DFT results

| Formula | Space group | Functional | Elastic stiffness C46 [GPa] |
|---|---|---|---|
| RbBi | P21/c | r2SCAN+rVV10 | -1.2 |